Simulation summary

| compound | system | theory | remark | core-level Cl 2p binding-energy shift (relative to Cl on O's site at charge +1) [eV] | initial-state part of the Cl 2p shift (relative to Cl on O's site at charge +1) [eV] | final-state (screening) part of the Cl 2p shift (relative to Cl on O's site at charge +1) [eV] |
|---|---|---|---|---|---|---|
| baddeleyite (O₂Zr) | Cl_O–Hᵢ, charge 0, on the O site with 3 Zr at 2.05 to 2.16 Å, atom: Cl with 5 Zr at 2.44 to 3.19 Å and 9 O at 2.56 to 3.02 Å, part of the defect | r2SCAN ΔSCF | such values missed their lab check, which had only other elements | -0.37 | -0.25 | -0.12 |
| α-Al₂O₃ | Cl_O–V_Al, charge -2, atom: Cl with 3 Al at 2.17 to 2.31 Å and 7 O at 2.69 to 2.78 Å, part of the defect | r2SCAN ΔSCF | such values missed their lab check, which had only other elements | -2.52 | -2.47 | -0.05 |